Simulation summary

mTASK run on AgTlSe (Pnma) finished: calculated direct gap E_g,dir = 1.393 eV
rVV10 run on In3GaTe4I4 (P1) finished: ΔE_f = -0.53 eV/atom
DFT (r2SCAN) run on TaRu2RhAl2 (P4mm) finished: cell volume per atom = 14.2 Å³/atom
DFT (PBEsol) run on tetragonal Ba-Au-Al compound Ba2AuAl7 (P-4m2) finished: ΔE_f = -0.33 eV/atom